Calculated properties

formula & method & remark & result \\
\hline
Re (0001)/Ga-terminated Ti$_2$GaC (0001) (211 MAX type) stack & r²SCAN+rVV10 & - & work of separation 4.03 J/m²; work of adhesion (at most twice the metal's surface energy) 4.03 J/m²; contact angle 75.0 degrees; spacing 2.18 Å \\
MoP (10$\bar{1}$1) [P$\bar{6}$m2]/LiTaO$_3$ (11$\bar{2}$0) [R3c] contact & r²SCAN+rVV10 with HSE06 band edges & this method failed a lab check: a barrier's change between two metals on one substrate & electron barrier 1.14 eV; hole barrier 4.11 eV \\